Q: What does MACE-MPA-0 (machine-learned potential) give for Ba2Sb2Se5 (space group P21/c)?
A: The ΔH_f is -1.04 eV per atom.

Q: What does vdW-DF2 give for LaCuOS (space group Cmme)?
A: The ΔH_f is -2.34 eV per atom.

Task: estimate the HSE06 result for V2WC2 (space group R3m).
Answer: ΔH_f -0.44 eV per atom

Q: What does r2SCAN give for Ca2LaTaO6 (space group C2/m)?
A: The ΔH_f is -3.38 eV per atom.

Q: What does LDA give for ordered Zn0.4Hg0.6Te (space group I-4m2)?
A: The ΔH_f is -0.23 eV per atom.

Task: estimate the HSE06 result for Hf2ZnIn (space group P4/mmm) (remark: doubtful: it includes the strain energy of another functional's geometry).
Answer: ΔH_f -0.16 eV per atom

Task: estimate the r2SCAN+D3(BJ)+SOC result for Sc3Ru2In3 (space group P-62m).
Answer: ΔH_f -0.51 eV per atom

Q: What does r2SCAN-L give for Sn2SiGe3 (space group Cm) (remark: doubtful: it includes the strain energy of another functional's geometry)?
A: The ΔH_f is 0.06 eV per atom.

Q: What does HSE06 give for NaBC (space group P63/mmc)?
A: The ΔH_f is -0.06 eV per atom.

Task: estimate the PBEsol result for AuGaS2 (space group I-42d).
Answer: ΔH_f -0.38 eV per atom

Q: What does LAK give for Zr2As2O (space group C2/m) (remark: doubtful: it includes the strain energy of another functional's geometry)?
A: The ΔH_f is -1.71 eV per atom.

Task: estimate the PBEsol result for TaRu2Ag (space group I-4m2).
Answer: ΔH_f 0.16 eV per atom